r2SCAN+D3(BJ) run on As3Se2SCl3 (R3) finished: me* = 0.35 m₀
r2SCAN meta-GGA run on Sr2TiO3F2 (P4/nmm) finished: me* = 0.90 m₀
LMBJ run on SrCa3Ge2S8 (C2) finished: me* = 0.66 m₀
DFT-LDA run on Ir4P5N3 (P1) (remark: doubtful: the gap is so narrow that the bands may be inverted) finished: me* = 1.25 m₀